Calculated properties

Calculations on an O atom (bonded to 1 In and 2 Ga; 3.51 Å from the defect) at interstitial H (charge -1; as a hydroxyl; nearest metals Ga at 2.4 Å, Zn at 2.5 Å, Ga at 3.1 Å, Ga at 3.6 Å and Zn at 3.6 Å) in amorphous InGaZnO4 of low density (5.24 g/cm³) with HSE06 on r²SCAN geometries (remark: such values missed their lab check; a learned potential made the glass; it may ionize in a larger cell; metals trap two of the electrons, and in HSE06 such forms are almost never as stable as charge +1; includes a lasting rearrangement of the glass) yield a ¹⁷O NMR quadrupolar coupling parameter C_Q of 4.92 MHz.